formula; symmetry; method; remark; result
bcc K (110)/orthorhombic KO (110); -; r2SCAN+rVV10; this method failed a lab check: work of separation; work of separation 0.384 J/m²
Fm-3m Au(100) on P-43m Cu3VSe4(100); -; r2SCAN+rVV10; -; shortest distance across 2.58 Å
B2 HoRh (110) deposited on wurtz-stannite AgCd2GaS4 (100), lattice match 2; -; r2SCAN+rVV10 with HSE06 band edges; "this method failed a lab check: a barrier's change between two metals on one substrate; 4f levels left out"; "electron barrier 0.00235 eV; hole barrier 2.22 eV"
Fm-3m Ag(111) on R-3m UO2F2(0001); -; r2SCAN+rVV10 with HSE06 band edges; this method failed a lab check: a barrier's change between two metals on one substrate; "electron barrier 0.866 eV; hole barrier 3.44 eV"
P4/nmm ZrSiSe(001) on I-42m Cu2CdGeTe4(110); -; r2SCAN+rVV10; this method failed a lab check: work of separation; work of separation 0.336 J/m²
rhombohedral NaOCN; R3m; r2SCAN; -; computed least direct gap 5.17 eV
bilayer with Mo0.25W0.75Te2 on top of PtTe2; -; r2SCAN+rVV10 with HSE06 band edges; this method failed a lab check: barrier for holes; hole barrier from the lower sheet into the upper 0.350 eV
orthorhombic K2PtS2 (011)/cubic Ge (111), lattice match 3; -; r2SCAN+rVV10; -; "work of separation 0.561 J/m²; shortest distance across 2.54 Å; interface dipole -2.91 eV"
Cmcm Y3Ge4(001) on R3m MoS2(0001); -; r2SCAN+rVV10; this method failed a lab check: work of separation; work of separation 0.859 J/m²
tetragonal Cu2CdGeSe4 (001) deposited on cubic AlAs (110), lattice match 2; -; r2SCAN+rVV10 with HSE06 band edges; -; "valence offset (film less substrate) 0.632 eV; conduction offset (film less substrate) -0.520 eV"
fcc Al (110)/tetragonal Zr9S2 (110); -; r2SCAN+rVV10; -; "work of separation 3.52 J/m²; shortest distance across 2.66 Å; contact potential 0.647 eV"
bilayer with PbFI on top of HfSSe; -; r2SCAN+rVV10 with HSE06 band edges; -; electron barrier from the lower sheet into the upper 0.575 eV
GaPSb (Sb fraction 0.8125)/AlAsSb (Sb fraction 0.5) interface, strained to InP (001); -; HSE06 + spin-orbit coupling; -; "electron barrier from the first layer into the second 0.0815 eV; hole barrier from the first layer into the second 0.694 eV; computed first layer's gap 0.791 eV; computed second layer's gap 1.57 eV"
fcc Au (111)/hexagonal PbI2 (0001); -; r2SCAN+rVV10; -; "shortest distance across 3.13 Å; interface dipole 0.849 eV"
AlB2-type ThNi2 (10-11)/α-B6O (01-12); -; r2SCAN+rVV10; this method failed a lab check: work of separation; work of separation 3.57 J/m²
PbFCl-type CaHBr (001) deposited on cubic ZnAl2O4 (100); -; r2SCAN+rVV10 with HSE06 band edges; -; "valence offset (film less substrate) 1.18 eV; conduction offset (film less substrate) 0.290 eV"
I4/mmm Pt2Si(100) on R-3c InF3(01-12); -; r2SCAN+rVV10; this method failed a lab check: work of separation; work of separation 0.597 J/m²
C15 NdMg2 (100)/hexagonal GdInO3 (10-10); -; r2SCAN+rVV10; this method failed a lab check: work of separation; work of separation 2.61 J/m²
hexagonal Ru (0001) deposited on rhombohedral MoS2 (0001); -; r2SCAN+rVV10 with HSE06 band edges; this method failed a lab check: a barrier's change between two metals on one substrate; "electron barrier 0.572 eV; hole barrier 0.839 eV"
monoclinic Al2GaN3; Cm; r2SCAN+rVV10; -; net magnetic moment 0.0 μB per atom
tetragonal Hf2Si (001)/monoclinic TiS3 (10-1); -; r2SCAN+rVV10; -; "shortest distance across 2.42 Å; interface dipole -0.574 eV"
Immm RbO(001) on I-42d CuGaS2(110), fit 2; -; r2SCAN+rVV10; -; "work of separation 0.309 J/m²; shortest distance across 3.22 Å; interface dipole -2.77 eV"
R-3m PtCoO2(11-20) on C2/c LuNbO4(110); -; r2SCAN+rVV10 with HSE06 band edges; this method failed a lab check: a barrier's change between two metals on one substrate; "electron barrier 2.54 eV; hole barrier 2.66 eV"
Si/SiGe (Ge fraction 0.65625) interface, strained to Si0.34375Ge0.65625 (001); -; HSE06 + spin-orbit coupling; -; "electron barrier from the first layer into the second 0.595 eV; hole barrier from the first layer into the second -0.349 eV; computed first layer's gap 0.690 eV; computed second layer's gap 0.937 eV"
cubic Ca (111) deposited on trigonal CaZn2P2 (0001); -; r2SCAN+rVV10 with HSE06 band edges; this method failed a lab check: a barrier's change between two metals on one substrate; "electron barrier 0.776 eV; hole barrier 0.721 eV"
hexagonal Pd2Si; P-62m; r2SCAN; -; net magnetic moment 0.0 μB per atom
Pna21 ZnGeN2(010) on Cmce P(010); -; r2SCAN+rVV10 with HSE06 band edges; -; "valence offset (film less substrate) -2.34 eV; conduction offset (film less substrate) 0.532 eV"
bcc Cr (100)/orthorhombic ScSi (001), lattice match 3; -; r2SCAN+rVV10; -; "work of separation 2.71 J/m²; shortest distance across 2.46 Å; contact potential 0.0993 eV"
Fm-3m CaO(100) on Ia-3 Sc2O3(100); -; r2SCAN+rVV10 with HSE06 band edges; -; "valence offset (film less substrate) 0.693 eV; conduction offset (film less substrate) 0.319 eV"
R-3m Ba2NF(10-14) on I41/amd Mg2NF(001); -; r2SCAN+rVV10; -; "work of separation 1.33 J/m²; shortest distance across 2.05 Å; interface dipole -1.19 eV"
bcc Ta (100)/tetragonal Zr3GeO8 (001); -; r2SCAN+rVV10; -; "shortest distance across 2.06 Å; interface dipole 0.202 eV"
cubic TiN (100)/monoclinic Cu2SiSe3 (010); -; r2SCAN+rVV10; this method failed a lab check: work of separation; work of separation 0.879 J/m²